Simulation summary

Within PBE0-D3(BJ), the gas-phase reaction InH3(PMe3) → InH3 + PMe3 (remark: this method missed its lab check) is found to have a BDE at 298 K of 90.9 kJ mol⁻¹ and a reaction entropy change at 298 K, 1 bar of 131 J/(mol K).

the gas-phase reaction ZrCl3(NMe2) → ZrCl3 + NMe2 was studied in ωB97M(2)//PBE0-D3(BJ) (remark: not checked against measurements), where its BDE at 298 K equals 382.0 kJ mol⁻¹.

Within r2SCAN-D4//PBE0-D3(BJ), the gas-phase reaction GaBr3(OMe2) → GaBr3 + Me2O (remark: this method missed its lab check) is found to have a BDE at 298 K of 90.2 kJ mol⁻¹.

Within CCSD(T)//PBE0-D3(BJ), the gas-phase reaction SnH2Me2 → SnHMe2 + H is found to have a BDE at 298 K of 322.3 kJ mol⁻¹.

Within r2SCAN-D4//PBE0-D3(BJ), the gas-phase reaction TaF5(NMe3) → TaF5 + NMe3 (remark: not checked against measurements) is found to have a BDE at 298 K of 129.9 kJ mol⁻¹.

Within CCSD(T)//PBE0-D3(BJ), the gas-phase reaction AlH2(OSiMe3) → AlH2 + OSiMe3 (remark: not checked against measurements) is found to have a BDE at 298 K of 570.7 kJ mol⁻¹.

the gas-phase reaction SiCl2(py) → SiCl2 + pyridine (py: pyridine) was studied in ωB97M(2)//PBE0-D3(BJ) (remark: not checked against measurements), where its BDE at 298 K equals 102.5 kJ mol⁻¹.

the gas-phase reaction AlMe3(thf) → AlMe3 + THF (thf: tetrahydrofuran) was studied in PBE0-D3(BJ) (remark: this method missed its lab check), where its BDE at 298 K equals 90.2 kJ mol⁻¹ and its reaction entropy change at 298 K, 1 bar equals 169 J/(mol K).